First-principles data

Task: estimate the rev-vdW-DF2 result for the decomposition of surface-bound SiH3Cl to surface-bound SiH3 and Cl on Si-terminated CoSi2(111) bearing an Cl precoverage of 9.9 per nm² (A = 1.12 nm²) (remark: this method missed its lab check on clean surfaces' barriers; the surface itself rearranges; the layer has a lower arrangement that the search missed; the saddle has no imaginary mode on a rigid slab; the layer rearranges into a higher form than its reference, and a lower one may exist; may include a further rebuilding of the surface; DFT didn't follow the whole path).
Answer: activation energy from the adsorbed reactant 3.56 eV

Q: What does rev-vdW-DF2 give for the reaction Al(CH3)2Cl* → Al(CH3)2* + Cl* on Al-terminated RuAl(100) precovered with 1.9 dmbd per nm² (1.61 nm² cell, dmbd: 2,3-dimethylbutadiene) (remark: this method missed its lab check on clean surfaces' barriers; the barrier may be too high, as the path starts above the reactants' lowest state; the saddle has no imaginary mode on a rigid slab)?
A: The activation energy from the adsorbed reactant is 0.77 eV and the apparent activation barrier, referenced to the gas-phase reactant is -0.82 eV.